First-principles data

DFT (PBEsol) gives BaRbSbCl₆ (P312) a calculated E_g^dir of 3.608 eV.

PBE0 gives Au₂MgSiTe₄ (I-42m) a calculated E_g^dir of 1.306 eV.

HSE06 hybrid DFT predicts that Mg2CdTeO6 (R3) has a calculated E_g^dir of 3.906 eV.

HISS+SOC gives Sn₆S₂SeTe₃ (C2/m) (lattice parameters set to Pb₆S₂SeTe₃ values) a calculated E_g^dir of 0.315 eV.